gamma-CuCl: calculated and measured properties

Longitudinal speed of sound: calculated: MACE-MPA-0 (machine-learned potential) 3.455 km/s; SevenNet-0 (machine-learned potential) 4.312 km/s; DFT (PBE) 3.924 km/s; PBE+U 3.778 km/s; PET-OMAD-S+D3(BJ) (machine-learned potential) 4.148 km/s; revTPSS 3.844 km/s; rev-vdW-DF2 3.898 km/s; PET-OMat-S (machine-learned potential) 3.951 km/s; GFN1-xTB (tight binding) 4.411 km/s; PET-MAD-S 1.6 (machine-learned potential) 4.151 km/s; r2SCAN meta-GGA 4.023 km/s; DFT (PBEsol) 4.171 km/s; rSCAN 4.038 km/s; DFT-LDA 4.425 km/s | experiment: 3.512 km/s (zincblende, Hill average from single-crystal stiffnesses, ultrasonic pulse)